Calculated properties

Task: estimate the DFT (PBE) result for tetragonal scheelite NaO<sub>4</sub>I (biaxial ε<sub>∥</sub> = +3%, (001) plane).
Answer: elastic strain energy 2.932 meV per atom and direction-averaged in-plane stress σ<sub>ip</sub> (positive for tension) 1.116 GPa

Q: What does rigid-ion Morse (force field) give for CoNiO<sub>2</sub> (No. 10) (biaxial ε<sub>∥</sub> = +2.4%, (100) plane) (remark: doubtful)?
A: The elastic strain energy is 11.38 meV per atom and the direction-averaged in-plane stress σ<sub>ip</sub> (positive for tension) is 7.851 GPa.

Q: What does rigid-ion Morse (force field) give for CaZnFe<sub>4</sub>O<sub>8</sub> (No. 160) (uniaxial strain ε = -3% along [1-100])?
A: The elastic strain energy is 5.694 meV per atom and the uniaxial stress σ (positive in tension) is -5.400 GPa.

Task: estimate the PET-OMat-S (machine-learned potential) result for AlInB<sub>2</sub>Sb<sub>4</sub> (No. 115) ((110) in-plane biaxial strain of +2%, no out-of-plane cell relaxation).
Answer: elastic strain energy 8.280 meV per atom and direction-averaged in-plane stress σ<sub>ip</sub> (positive for tension) 2.524 GPa

Q: What does PBE+D3(BJ) give for MoSTe (No. 8) (uniaxial ε_[001] = +4.5%, ε<sub>⊥</sub> = 0)?
A: The elastic strain energy is 18.22 meV per atom and the uniaxial stress σ (positive in tension) is 6.031 GPa.

Task: estimate the PET-OMat-S+D3(BJ) (machine-learned potential) result for chalcopyrite CuAlS<sub>2</sub> (uniaxial strain ε = +1% along [001]).
Answer: elastic strain energy 0.316 meV per atom and uniaxial stress σ (positive in tension) 0.578 GPa

Task: estimate the PET-OMat-S (machine-learned potential) result for PdCo<sub>3</sub> (No. 166) (biaxial ε<sub>∥</sub> = -1.5%, (0001) plane).
Answer: elastic strain energy 7.470 meV per atom and direction-averaged in-plane stress σ<sub>ip</sub> (positive for tension) -6.764 GPa

Q: What does DFT (PBE) give for W<sub>3</sub>MoO<sub>12</sub> (No. 25) (uniaxial ε_[010] = +2.4%, ε<sub>⊥</sub> = 0)?
A: The elastic strain energy is 7.604 meV per atom and the uniaxial stress σ (positive in tension) is 7.400 GPa.

Task: estimate the PET-MAD-S 1.6 (machine-learned potential) result for Ge<sub>3</sub>Si<sub>2</sub>C<sub>7</sub> (No. 8) ((100) in-plane biaxial strain of +2.4%, no out-of-plane cell relaxation).
Answer: elastic strain energy 16.56 meV per atom and direction-averaged in-plane stress σ<sub>ip</sub> (positive for tension) 9.559 GPa

Task: estimate the MACE-MPA-0 (machine-learned potential) result for CoFe (No. 25) ((001) in-plane biaxial strain of -3%, no out-of-plane cell relaxation).
Answer: elastic strain energy 34.09 meV per atom and direction-averaged in-plane stress σ<sub>ip</sub> (positive for tension) -16.76 GPa

Task: estimate the Stillinger-Weber (force field) result for a 2D slab of Mo<sub>3</sub>SSe<sub>3</sub>Te<sub>2</sub> (both in-plane lattice constants changed by +1%).
Answer: elastic strain energy 2.401 meV per atom and mean in-plane 2D stress (positive = tensile) 1.146 N/m

Task: estimate the PBE+D3(BJ) result for I-AuBr (No. 141) (biaxial ε<sub>∥</sub> = -1%, (110) plane).
Answer: elastic strain energy 0.275 meV per atom and direction-averaged in-plane stress σ<sub>ip</sub> (positive for tension) -0.159 GPa

Q: What does DFT (PBEsol) give for RbCdSb (No. 129) ((001) in-plane biaxial strain of +2.4%, no out-of-plane cell relaxation) (remark: doubtful)?
A: The elastic strain energy is 5.765 meV per atom.

Q: What does PET-MAD-S 1.6 (machine-learned potential) give for Sb2O5 (P21/c) (+1.6% biaxial strain in the (100) plane)?
A: The elastic strain energy is 5.905 meV per atom and the direction-averaged in-plane stress σ<sub>ip</sub> (positive for tension) is 5.082 GPa.

Task: estimate the PET-OMat-S (machine-learned potential) result for YScN2 (P4/mmm) (-3% uniaxial strain along [100]).
Answer: elastic strain energy 12.35 meV per atom and uniaxial stress σ (positive in tension) -10.12 GPa

Task: estimate the DFT (PBE) result for ScAlO3 (Cm) (+2% biaxial strain in the (100) plane).
Answer: elastic strain energy 5.597 meV per atom and direction-averaged in-plane stress σ<sub>ip</sub> (positive for tension) 4.016 GPa